Calculated properties

Crystal  Case  Method  Remark  Result
prereaction complex for the insertion BBr3(g) + GeH2(g) → BBr2GeH2Br(g)  S = 0  PBE0-D3(BJ)//ωB97X-D3(BJ)  not checked against measurements  enthalpy at 298 K relative to the separated reactants -109.7 kJ/mol
amorphous Ga-Zn oxide (Ga:Zn = 5:1)  O atom (bonded to 3 Ga; 2.73 Å from the defect) at an O vacancy with one H 3.9 Å away (charge -1; as H on metal; the missing O was bonded to 2 Ga and 2 Zn; the metals nearest to the vacant site are Ga at 1.4 Å, Ga at 1.7 Å, Ga at 2.1 Å, Ga at 3.0 Å and Ga at 3.6 Å)  DFT (r2SCAN)  not checked against measurements; a learned potential made the glass; metals trap two of the electrons; without the cell's charged background, about 0.2 eV higher per unit of positive charge; with the core hole its sign may differ  initial-state O 1s binding-energy shift (relative to its element's mean in the defect-free film) -0.10 eV; initial-state O 1s binding-energy shift (relative to the same atom without the defect) 0.10 eV